First-principles data

| Crystal | Symmetry | System | Method | Remark | Result |
|---|---|---|---|---|---|
| Na | #229 | -2.25% biaxial strain in the (111) plane | hybrid DFT (HSE06) | doubtful: the k-mesh, or the interpolation on it, may be too coarse | strain energy per atom 2.372 meV per atom |
| Cu2HgGeS2Te2 | #42 | +1.6% biaxial strain in the (010) plane | PET-OMat-S (machine-learned potential) | - | strain energy per atom 3.694 meV per atom; average of the two in-plane principal stresses (tension taken as positive) 1.486 GPa |